DFT results

1. amorphous gallium zinc oxide with an atomic Ga:Zn ratio of 5:1, Ga atom (bonded to 4 O; 2.93 Å from the defect) at interstitial H (charge -1; as a hydroxyl; nearest metals Ga at 2.4 Å, Ga at 2.5 Å, Ga at 2.9 Å, Ga at 3.0 Å and Ga at 3.2 Å): DFT-r2SCAN (remark: not checked against measurements; a learned potential made the glass; metals trap two of the electrons; includes a lasting rearrangement of the glass; without the cell's charged background, about 0.2 eV higher per unit of positive charge; with the core hole its sign may differ) initial-state Ga 1s binding-energy shift (relative to its element's mean in the defect-free film) 0.03 eV, initial-state Ga 1s binding-energy shift (relative to the same atom without the defect) 0.05 eV
2. amorphous indium gallium oxide with an atomic In:Ga ratio of 1:5, Ga atom (bonded to 4 O; to 5 O without the defect; 2.05 Å from the defect) at an O vacancy (charge +2; the missing O was bonded to 3 Ga; nearest metals Ga at 1.8 Å, Ga at 2.0 Å, Ga at 2.3 Å, Ga at 2.5 Å and Ga at 3.2 Å): DFT-r2SCAN (remark: not checked against measurements; a learned potential made the glass; includes a lasting rearrangement of the glass; without the cell's charged background, about 0.2 eV higher per unit of positive charge; with the core hole its sign may differ) initial-state Ga 1s binding-energy shift (relative to its element's mean in the defect-free film) 0.29 eV, initial-state Ga 1s binding-energy shift (relative to the same atom without the defect) 0.54 eV